Simulation summary

LaScInN3 (Imm2, #44), with the lattice vectors of YScInN3; HSE; average distance from each atom to its closest neighbor 2.234 Å; average distance from the La site to its 6 nearest neighbors 2.422 Å
Ti5Ga (Cmmm, #65), +3% [001] uniaxial strain, lateral dimensions fixed; r²SCAN; average distance from each atom to its closest neighbor 2.865 Å; d_min(Ti–first shell) 2.856 Å; distance from Ti to its farthest first-shell neighbor 2.929 Å
Rb2TiCl4Br2 (I4/m), on the lattice of Rb2ZrCl4Br2; HSE; average distance from each atom to its closest neighbor 2.643 Å; average distance from the Ti site to its 6 nearest neighbors 2.402 Å
Ga5P3Sb2 (Imm2, #44), with the lattice vectors of In5P3Sb2; r²SCAN; average distance from each atom to its closest neighbor 2.570 Å; average distance from the Ga site to its 4 nearest neighbors 2.671 Å
CsLiZnSe2 (I-4m2, #119), with the lattice vectors of CsLiZnS2; r²SCAN; average distance from each atom to its closest neighbor 2.688 Å; average distance from the Se site to its 4 nearest neighbors 2.470 Å
HfAgGa2 (P4/mmm, #123), with the lattice vectors of NbAgGa2; r²SCAN; average distance from each atom to its closest neighbor 2.801 Å; average distance from the Hf site to its 12 nearest neighbors 2.842 Å
W2Rh2CuAl3 (P4mm, #99), with the lattice vectors of W2Ag2CuAl3; r²SCAN; average distance from each atom to its closest neighbor 2.677 Å; average distance from the Rh site to its 12 nearest neighbors 2.719 Å
LaInSeS (Pm, #6), with the lattice vectors of LaAlSeS; HSE; average distance from each atom to its closest neighbor 2.698 Å; average distance from the In site to its 3 nearest neighbors 2.617 Å
Pb4Se2STe (Cm), +2% uniaxial strain along [001], other dimensions held; HSE; average distance from each atom to its closest neighbor 2.971 Å; d_min(S–first shell) 2.838 Å; distance from S to its farthest first-shell neighbor 3.215 Å
Y6InBiO2 (Fm-3m, #225), +1% [110] uniaxial strain, lateral dimensions fixed; r²SCAN; average distance from each atom to its closest neighbor 2.596 Å; d_min(In–first shell) 3.385 Å; distance from In to its farthest first-shell neighbor 3.418 Å
WNb (Fd-3m), on the lattice of TaNb; r²SCAN; average distance from each atom to its closest neighbor 2.861 Å; average distance from the W site to its 8 nearest neighbors 2.861 Å
Si3Al5 (Cmmm, #65), with the lattice vectors of Ga3Al5; r²SCAN (remark: doubtful: the k-mesh, or the interpolation on it, may be too coarse); average distance from each atom to its closest neighbor 2.778 Å
BeTe (P42/mnm, #136), +2% [110] uniaxial strain, lateral dimensions fixed; r²SCAN; average distance from each atom to its closest neighbor 2.441 Å; d_min(Be–first shell) 2.437 Å; distance from Be to its farthest first-shell neighbor 2.498 Å
KTlS3 (Cmc21), +2.25% shear strain between [001] and [010]; r²SCAN; average distance from each atom to its closest neighbor 2.515 Å; d_min(K–first shell) 3.138 Å; distance from K to its farthest first-shell neighbor 3.646 Å
Ga5P4Sb (Imm2, #44), (100) plane strained biaxially by +1%, remaining dimensions unchanged; HSE; average distance from each atom to its closest neighbor 2.410 Å; d_min(Sb–first shell) 2.578 Å; distance from Sb to its farthest first-shell neighbor 2.637 Å
Cd2Zn3SSe4 (R3m, #160), (11-20) plane strained biaxially by -4.5%, remaining dimensions unchanged; HSE; average distance from each atom to its closest neighbor 2.393 Å; d_min(S–first shell) 2.279 Å; distance from S to its farthest first-shell neighbor 2.467 Å
GdGa3O6 (R3), +2.4% uniaxial strain along [0001], other dimensions held; GGA-PBEsol; average distance from each atom to its closest neighbor 1.979 Å; d_min(O–first shell) 1.931 Å; distance from O to its farthest first-shell neighbor 2.208 Å
Al2Y (I4/mmm), on the lattice of Mg2Y; GGA-PBEsol; average distance from each atom to its closest neighbor 3.105 Å; average distance from the Al site to its 12 nearest neighbors 3.253 Å
LaCuOTe (P4/nmm, #129), with the lattice vectors of AcCuOTe; r²SCAN; average distance from each atom to its closest neighbor 2.562 Å; average distance from the La site to its 4 nearest neighbors 2.435 Å
Nb2Ti2CN3 (Pm, #6), with the lattice vectors of Nb2W2CN3; r²SCAN; average distance from each atom to its closest neighbor 2.195 Å; average distance from the Ti site to its 6 nearest neighbors 2.209 Å
CaYNi2 (P4/mmm), on the lattice of CaYPt2; r²SCAN; average distance from each atom to its closest neighbor 2.942 Å; average distance from the Ni site to its 14 nearest neighbors 3.223 Å
NaBHfO4 (I-4, #82), with the lattice vectors of NaBTiO4; HSE; average distance from each atom to its closest neighbor 1.644 Å; average distance from the Hf site to its 4 nearest neighbors 1.936 Å
anticotunnite Li2O, +1% [010] uniaxial strain, lateral dimensions fixed; r²SCAN; average distance from each atom to its closest neighbor 1.939 Å; d_min(O–first shell) 1.934 Å; distance from O to its farthest first-shell neighbor 2.079 Å
Ti2Cd (I4/mmm), on the lattice of Ti2Zn; r²SCAN; average distance from each atom to its closest neighbor 2.732 Å; average distance from the Cd site to its 12 nearest neighbors 2.878 Å